formula, symmetry, method, remark, bulk modulus K [GPa], expt.
Al₃PAsSb, P3m1, LDA, -, 70, -
YSc2In2N5, Immm, MACE-MPA-0+D3(BJ) (machine-learned potential), -, 184, -
HfZrVN₃, I4mm, MACE-MPA-0 (machine-learned potential), -, 250, -
face-centered cubic Pt, -, LDA, -, 312, bulk modulus = 278 GPa (compressibility)
HfTiS₄, P2₁/m, MACE-MPA-0 (machine-learned potential), -, 73, -
VNCl, Cmmm, PET-OMat-S (machine-learned potential), -, 119, -
B2 CoAl, -, PBEsol, -, 194, bulk modulus = 162 GPa (CsCl type)
zinc-blende ZrC, -, PBEsol, -, 153, ZrC (Fm-3m): bulk modulus = 206 GPa (298 K)
ZnAl₄, R3̄m, PET-OMat-S (machine-learned potential), -, 74, -
PbCaO₂, Pmma, PBE, -, 44, -
CdBeSSe, P3m1, PBE+D3(BJ), -, 63, -
YbZn₂Sb₂, P3̄m1, PET-OMat-S (machine-learned potential), doubtful: it relaxed to a cell whose proportions differ from the given one's by over 8%, 57, -
TiGeC₂, P6₃mc, PET-MAD-S 1.6 (machine-learned potential), -, 161, -
Hg₄TeSSe₂, Pm, MACE-MPA-0 (machine-learned potential), -, 39, -
CoMo3, Immm, EAM (force field), not the ground state, 184, -
Cd₅Se₄Te, Imm2, PET-OMAD-S (machine-learned potential), -, 48, -
FeCoPdAu, Pmmm, EAM (force field), -, 175, -
FeCoNi2, R-3m, SevenNet-l3i5 (machine-learned potential), -, 124, -
BiSbAs2O8, Pm, rVV10, -, 47, -
VTi₂Si₆, Fmmm, SevenNet-l3i5 (machine-learned potential), -, 139, -
face-centered cubic Pd, -, PET-MAD-S 1.6 (machine-learned potential), -, 174, bulk modulus = 184 GPa (fcc)
In₅P₄As, Imm2, PBE, -, 57, -
W2MoSi6, C222, PET-OMAD-S+D3(BJ) (machine-learned potential), -, 228, -
RuVO₄, Cmmm, SevenNet-l3i5 (machine-learned potential), -, 183, -